ωB97M-V//PBE0-D3(BJ) predicts that the gas-phase reaction SiH2Br2 + H2O → SiH2Br(OH) + HBr has a molar enthalpy of reaction, Δ_rH_m, at 298 K of -12.2 kJ/mol, a G(products) − G(reactants) at 298 K and 1 bar of -14 kJ/mol, a G(products) − G(reactants) at 500 K and 1 bar of -16 kJ/mol and a G(products) − G(reactants) at 700 K and 1 bar of -18 kJ/mol.

PBE0-D3(BJ)//ωB97X-D3(BJ) gives the gas-phase ligand exchange MoO2I2 + Si2H6 → MoH(O)2I + SiH3SiH2I (remark: not checked against measurements) a H(products) − H(reactants) at 298 K of 55.2 kJ/mol.

ωB97M-V//PBE0-D3(BJ) predicts that the gas-phase reaction ZnH(NEtMe) → Zn + HNEtMe (remark: not checked against measurements) has a molar enthalpy of reaction, Δ_rH_m, at 298 K of -2.6 kJ/mol, a G(products) − G(reactants) at 298 K and 1 bar of -36 kJ/mol, a G(products) − G(reactants) at 500 K and 1 bar of -60 kJ/mol and a G(products) − G(reactants) at 700 K and 1 bar of -82 kJ/mol.

r²SCAN-D4//ωB97X-D3(BJ) gives the gas-phase reaction NbBr₅ + HCl → NbBr₄Cl + HBr (remark: the same calculation in ωB97M-V missed its lab check on transition metals' reaction enthalpies) a H(products) − H(reactants) at 298 K of -1.5 kJ/mol.

CCSD(T)//ωB97X-D3(BJ) predicts that the gas-phase ligand-exchange reaction InF₃ + AlI₃ → InF₂I + AlFI₂ (remark: not checked against measurements) has a H(products) − H(reactants) at 298 K of -131.1 kJ/mol.

PBE0-D3(BJ)//ωB97X-D3(BJ) predicts that the gas-phase addition reaction of RuO₄ with CH₃OH giving RuO₂(OHCH₂O)(OH) (remark: not checked against measurements) has a H(products) − H(reactants) at 298 K of -206.5 kJ/mol.

r²SCAN-D4//ωB97X-D3(BJ) gives the gas-phase abstraction Ru(dmbd)(CO)3 + Cl → Ru(CH3C(CH2)C(CH2)CH2)(CO)3 + HCl (dmbd: 2,3-dimethylbutadiene) (remark: the same calculation in ωB97M-V missed its lab check on transition metals' reaction enthalpies) a H(products) − H(reactants) at 298 K of -60.5 kJ/mol.

optB88-vdW//PBE0-D3(BJ) gives the gas-phase reaction SiFI3 → SiFI2 + I a 298 K enthalpy of reaction of 265.9 kJ/mol.

optB88-vdW//PBE0-D3(BJ) predicts that the gas-phase reaction Al(C2H5)2I → Al(C2H5)2 + I (remark: not checked against measurements) has a 298 K enthalpy of reaction of 344.8 kJ/mol.

PBE0-D3(BJ) gives the gas-phase reaction BH2(SiH3) → BH + SiH4 (remark: not checked against measurements) a molar enthalpy of reaction, Δ_rH_m, at 298 K of 348.6 kJ/mol and an entropy change of the reaction at 298 K and 1 bar of 105 J/(mol K).

PBE0-D3(BJ)//ωB97X-D3(BJ) (ωB97X-V for some structures) predicts that the gas-phase oxidative addition Ru(PhEt) + Si2H6 → Ru(PhEt)(SiH3)2 (PhEt: ethylbenzene) (remark: the same calculation in ωB97M-V missed its lab check on transition metals' reaction enthalpies; a species has a lower, rearranged form; the bond is only partly broken in the product; a species is a high-lying triplet, not what would really form) has a H(products) − H(reactants) at 298 K of -169.4 kJ/mol.

PBE0-D3(BJ)//ωB97X-D3(BJ) predicts that the gas-phase addition WOCl4 + SiH4 → W(SiH3)(OH)Cl4 (remark: not checked against measurements; a species has a lower, rearranged form) has a H(products) − H(reactants) at 298 K of 54.9 kJ/mol.

r²SCAN+rVV10//PBE0-D3(BJ) predicts that the gas-phase reaction WOBr2 → WBr2 + O (remark: not checked against measurements; a ground state's spin is unsure) has a 298 K enthalpy of reaction of 749.5 kJ/mol.

r²SCAN+rVV10//PBE0-D3(BJ) predicts that the gas-phase reaction Al(CH3CH(CH2)CH3)2I → AlI + CH3CH(CH3)CH2CH2CH(CH3)CH3 (remark: not checked against measurements) has a 298 K enthalpy of reaction of 112.7 kJ/mol.

ωB97M-V//ωB97X-D3(BJ) predicts that the formation of Si₂Cl₆ from SiCl₄ and SiCl₂ via gas-phase insertion has a H(products) − H(reactants) at 298 K of -129.5 kJ/mol, a reaction Gibbs energy Δ_rG at 100 °C and 1 bar of -65.7 kJ/mol, a reaction Gibbs energy Δ_rG at 200 °C and 1 bar of -47.4 kJ/mol, a reaction Gibbs energy Δ_rG at 300 °C and 1 bar of -29.1 kJ/mol and a reaction Gibbs energy Δ_rG at 400 °C and 1 bar of -10.9 kJ/mol.

r²SCAN-D4//PBE0-D3(BJ) predicts that the gas-phase reaction Te(NMe2)2 + H2O → Te(NMe2)(OH) + HNMe2 (remark: not checked against measurements) has a molar enthalpy of reaction, Δ_rH_m, at 298 K of 2.5 kJ/mol.

PBE0-D3(BJ)//ωB97X-D3(BJ) gives the gas-phase ligand-exchange reaction RuCl₂(CO)₃ + Si₂H₆ → RuHCl(CO)₃ + SiH₃SiH₂Cl (remark: not checked against measurements) a H(products) − H(reactants) at 298 K of -68.5 kJ/mol.

ωB97M-V//PBE0-D3(BJ) gives the gas-phase reaction Al(CH3CH(CH2)CH3)2(iPr-amd) → Al(CH3CH(CH3)NC(CH3)NCHCH3)(CH3CH(CH2)CH3)2 + CH3 (iPr-amd: N,N'-diisopropylacetamidinate) (remark: not checked against measurements) a 298 K enthalpy of reaction of 325.6 kJ/mol.

ωB97M(2)//PBE0-D3(BJ) predicts that the gas-phase reaction HfCp2Cl2 + NH3 → HfCp2Cl(NH2) + HCl (remark: not checked against measurements) has a molar enthalpy of reaction, Δ_rH_m, at 298 K of 92.3 kJ/mol.

ωB97M-V//ωB97X-D3(BJ) gives the gas-phase reaction SiHCl₃ + (CH₃)₃CNH₂ → SiCl₃NHC(CH₃)₃ + H₂ a H(products) − H(reactants) at 298 K of -68.5 kJ/mol, a reaction Gibbs energy Δ_rG at 100 °C and 1 bar of -49.0 kJ/mol, a reaction Gibbs energy Δ_rG at 200 °C and 1 bar of -43.5 kJ/mol, a reaction Gibbs energy Δ_rG at 300 °C and 1 bar of -38.3 kJ/mol and a reaction Gibbs energy Δ_rG at 400 °C and 1 bar of -33.3 kJ/mol.

PW6B95-D3(BJ)//ωB97X-D3(BJ) predicts that the formation of SiH₂ISiCl₂I from SiH₂I₂ and SiCl₂ via gas-phase insertion has a H(products) − H(reactants) at 298 K of -144.2 kJ/mol.

PBE0-D3(BJ) predicts that the gas-phase reaction Al(hfac)Cl2 → Al(CF3)Cl2 + CF3C(O)CHCO (hfac: hexafluoroacetylacetonate) (remark: not checked against measurements) has a 298 K enthalpy of reaction of 356.9 kJ/mol and a Δ_rS(298 K, 1 bar) of 241 J/(mol K).

ωB97M(2)//PBE0-D3(BJ) predicts that the gas-phase reaction CH3NNH → CH3NN + H (remark: not checked against measurements) has a 298 K enthalpy of reaction of 270.8 kJ/mol.

r²SCAN-D4//ωB97X-D3(BJ) predicts that the abstraction MoOCl₃(g) + H(g) → MoOCl₂(g) + HCl(g) (remark: the same calculation in ωB97M-V missed its lab check on transition metals' reaction enthalpies) has a H(products) − H(reactants) at 298 K of -80.5 kJ/mol.

ωB97M(2)//PBE0-D3(BJ) predicts that the gas-phase reaction Nb(NEt2)5 → Nb(NHEt)(NEt2)4 + C2H4 (remark: not checked against measurements) has a molar enthalpy of reaction, Δ_rH_m, at 298 K of 78.7 kJ/mol.

CCSD(T)//PBE0-D3(BJ) gives the gas-phase reaction ZnCl(NHEt) → ZnCl(NH2) + C2H4 (remark: not checked against measurements) a molar enthalpy of reaction, Δ_rH_m, at 298 K of 61.7 kJ/mol.

r²SCAN-D4//ωB97X-D3(BJ) gives the abstraction TaCl₅(g) + H(g) → TaCl₄(g) + HCl(g) (remark: the same calculation in ωB97M-V missed its lab check on transition metals' reaction enthalpies; strong spin-orbit coupling is left out) a H(products) − H(reactants) at 298 K of -61.9 kJ/mol.

r²SCAN-D4//PBE0-D3(BJ) predicts that the gas-phase reaction InH3 + NH3 → InH2(NH2) + H2 (remark: not checked against measurements) has a molar enthalpy of reaction, Δ_rH_m, at 298 K of -13.6 kJ/mol.

ωB97M(2)//PBE0-D3(BJ) predicts that the gas-phase reaction CoCp(CO)2 → CoCp(CO) + CO (remark: the same calculation in ωB97M-V missed its lab check; far from the other functionals) has a 298 K enthalpy of reaction of 299.3 kJ/mol.

CCSD(T)//PBE0-D3(BJ) predicts that the gas-phase reaction GeH4 + NH3 → GeH3(NH2) + H2 (remark: not checked against measurements) has a molar enthalpy of reaction, Δ_rH_m, at 298 K of 17.4 kJ/mol.

CCSD(T)//ωB97X-D3(BJ) predicts that the formation of Mo(SiH₂Cl)Cl₃ from MoCl₄ and SiH₂ via gas-phase insertion (remark: the same calculation in ωB97M-V missed its lab check on transition metals' reaction enthalpies) has a H(products) − H(reactants) at 298 K of -240.8 kJ/mol.

CCSD(T)//PBE0-D3(BJ) gives the gas-phase reaction InH2(NHMe) → InH + MeNH2 (remark: not checked against measurements) a molar enthalpy of reaction, Δ_rH_m, at 298 K of 15.2 kJ/mol.